DFT results

AcAsBa4S4 (#87) by HSE06 hybrid DFT => computed energy band gap 1.41 eV
CoMn2O6 (#162) by r2SCAN+U+rVV10 => sliding barrier ΔE_slide 1.91 meV/Å^2, energy barrier for interlayer sliding at the more resistant gap if two exist 1.91 meV/Å^2
CuCrO4 (P21) by r2SCAN+U+rVV10 => computed smallest direct gap 1.76 eV
Be2GaGeN5Si(102) surface (#4) by r2SCAN meta-GGA (remark: may be polar) => surface energy σ 1.90 J/m^2
CuGa3Ge6Lu6Ni2Y6(001) surface (#11) by RPBE (remark: on (001), with the saddle 0.24 eV below the gas) => RPBE energy barrier for dissociative chemisorption of N2(g) 0.00 eV
Bi2O4Pb (#12) by the study of doping limits (r2SCAN+rVV10, against HSE06's band edges) => p-type pinning energy relative to the VBM 1.60 eV
ZnP3Cl2 (P2) by r2SCAN meta-GGA => net magnetization 0.00 μ_B/atom
BiNaNiO6Te (#146) by HSE06 hybrid DFT => heat of formation -1.26 eV atom⁻¹
BaS24Sb4Ta2Zr6 (#162) by r2SCAN meta-GGA => mass density 3.50 g/cc, E_coh per atom 4.87 eV atom⁻¹
AsFeNi (#6) by r2SCAN meta-GGA => shear modulus G 52 GPa, E 139 GPa
C2O4Zn (#14) by the study of doping limits (r2SCAN, against HSE06's band edges) => p-type pinning energy relative to the VBM 1.52 eV, n-type pinning energy below the CBM 1.32 eV
Co7K4O14 (#146) by r2SCAN+U+rVV10 => cell volume per atom 11.9 Å^3/atom
ordered MgTe0.8S0.2 (#119) by r2SCAN+rVV10 => incompressibility 42 GPa
Al13Hf2NaSiTa2 (#129) by r2SCAN meta-GGA => heat of formation -0.35 eV atom⁻¹
GdO4Rb2Sc (#162) by r2SCAN+rVV10 (remark: the magnetic order is undecided) => net magnetization 0.29 μ_B/atom
BrINa6O2 (#225) by r2SCAN+rVV10 => cell volume per atom 19.1 Å^3/atom